Computed values

SiH3SiH2SiH2 adsorbed on Si-terminated CoSi2(111) precovered with 0.7 iPr-dad per nm², 1.49 nm² cell, iPr-dad: 1,4-diisopropyl-1,4-diazabutadiene by rev-vdW-DF2 (remark: an adsorbed state may be short-lived) → smallest bond length between Si of the adsorbate and Co of the surface 2.36 Å, shortest Si-Si bond length at the adsorbate/surface interface 2.82 Å, longest Si–H bond in the adsorbed species 1.52 Å, maximum Si–Si bond distance in the adsorbate 2.38 Å
abstraction reaction Hf(CH3O)4 + CH3 → Hf(CH3O)3(HCHO) + CH4 in the gas phase by ωB97X-D3(BJ) → reacting C-H bond length in reactant 1 1.10 Å, Mayer bond order in reactant 1 of the C–H bond involved in the reaction 0.98, Hirshfeld charge of Hf in the first reactant 0.88 e, net atomic charge on the first reactant's reaction-site C from Hirshfeld population analysis -0.03 e
GaAs (110) surface, otherwise clean, reaction AsH2C(CH3)3(g) + Cl* → AsHC(CH3)3* + HCl(g) (exchange with a surface group; the molecule's H atom bonds to the surface group's Cl atom, and the rest of the molecule stays on the surface) at a surface Ga atom, H bonded to a neighbouring As, A = 1.35 nm² per cell by HSE06-D3(BJ)//r2SCAN+rVV10 (remark: not checked against measurements) → adsorption energy before reaction, E(adsorbed) − E(separated) -1.30 eV, reaction energy from separated reactants to separated products 0.61 eV
tetragonal Pt2Si (I4/mmm, tetragonal), freestanding 0.61 nm thick membrane with (112) surface orientation, made, 3-monolayer film, J ∥ [11-1], 300 K by PBEsol + non-self-consistent spin-orbit coupling on rescaled r2SCAN geometries (remark: not checked against measurements) → width-normalized ballistic conductance at ΔEF = -0.2 eV 4.84 G₀/nm, width-normalized ballistic conductance at ΔEF = -0.1 eV 4.80 G₀/nm, width-normalized ballistic conductance at ΔEF = +0.1 eV 5.96 G₀/nm, width-normalized ballistic conductance at ΔEF = +0.2 eV 6.60 G₀/nm
β-Ga2O3, Ti substituting for Ga, charge 0, spin 1/2, on the Ga site with 6 O at a mean 2.00 Å, about Cs symmetry, nucleus: Ti with 6 O at 1.96 to 2.14 Å, part of the defect and with the most spin by DD-PBE0 on HSE06 geometries (remark: not checked against measurements) → ⁴⁷Ti quadrupolar coupling constant 39.2 MHz
w-AlN, interstitial H atom next to Ge substituting for Al, charge +1, spin 1/2, about Cs symmetry, nucleus: Al with 4 N at 1.87 to 1.92 Å, 4.04 Å from the atom with the most spin, mean of 2 alike by hybrid DFT (HSE06) (remark: this charge is never the stable one; the isotropic part lacks core polarization) → ²⁷Al principal hyperfine constant Aii (smallest in magnitude) 14.7 MHz, principal ²⁷Al hyperfine coupling of second-largest magnitude 14.7 MHz, ²⁷Al principal hyperfine constant Aii (largest in magnitude) 20.5 MHz
antipolar ZrO2 (Pbca, No. 61) with 3.12% N occupancy of the anion positions and 1.56% of the O positions unoccupied to compensate, epitaxially constrained to the polar phase's +2% biaxially strained (111) plane, in its own most stable orientation, Zr32O61N2 cell by r2SCAN+rVV10 → average AIM (Bader) charge of Zr 2.67 e, average AIM (Bader) charge of O -1.35 e, average AIM (Bader) charge of N -1.68 e
ferroelectric orthorhombic HfO2, interstitial Fe atom by DFT (r2SCAN) → shortest Fe–O separation, defect charge -2 1.89 Å
diamond (111) face with all top-layer carbon atoms singly terminated by hydrogen, band of the umbrella of CH3 bonded to N (mixed with the antisymmetric deformation of CH3 bonded to N; 6 modes per cell) at the reacting site after the step C-H* + Hf(NMe2)4 → C-Hf(NMe2)3* + HNMe2, computational cell 0.9 nm² in area by DFT-PBEsol (remark: not checked against measurements; the product may have lower forms) → IR intensity per cell with the field normal to the surface 4.8 km/mol
alpha-Al2O3, Zn substituting for Al next to C substituting for O, charge 0, spin 1/2, about C1 symmetry, nucleus: O with 4 Al at 1.83 to 1.98 Å, 2.5 Å from the atom with the most spin by PBEsol on HSE06 geometries (remark: this charge is never the stable one) → ¹⁷O Fermi contact term -18.3 MHz, anisotropic ¹⁷O hyperfine coupling constant b (A∥ = a + 2b) -10.0 MHz, ¹⁷O quadrupole coupling constant 2.35 MHz, Voronoi atomic spin population ρ 0.061 electrons
cubic In2O3, N substituting for O next to Ga substituting for In, charge +3, spin 1, on the In site with 6 O at a mean 2.19 Å, about C1 symmetry, nucleus: In with 5 O at 2.09 to 2.17 Å, 2.87 Å from the atom with the most spin by hybrid DFT (HSE06) (remark: the ground state is unsure; the isotropic part lacks core polarization) → principal ¹¹⁵In hyperfine coupling constant of smallest magnitude -14.3 MHz, indium-115 hyperfine tensor eigenvalue with the second-largest absolute value -21.3 MHz, largest-magnitude principal component of the indium-115 hyperfine interaction -22.0 MHz
reaction Si2Cl6* → 2 SiCl3* on Sc/Si-terminated ScSi(010) (axes c < a < b) by RPBE//rev-vdW-DF2 (remark: not checked against measurements) → ΔrE for separately adsorbed species -0.93 eV